thermal ALD of Mo3Si on Si-terminated Mo3Si(110) from Mo(N(CH3)2)4, then Si2H6, doses: 10 Pa for 2 s then 100 Pa for 10 s, with 5 s purges / a mean-field microkinetic model on optB88-vdW//rev-vdW-DF2 (worse than guessing on published processes) (remark: this model missed its lab check; growth from the precursor alone may be false; the model has no sink for the precursor's carbon, so any that stays limits growth; saturation is unsure, as dense layers rebuild the surface; no growth of Mo3Si, with solid C favoured; that may be false, as this functional puts deposition too far uphill; the precursor alone deposits more if its residues can form a compound; not yet steady) / net Mo growth per cycle (100 °C): 0.043 atoms/nm² / net Si growth per cycle (100 °C): 0.087 atoms/nm²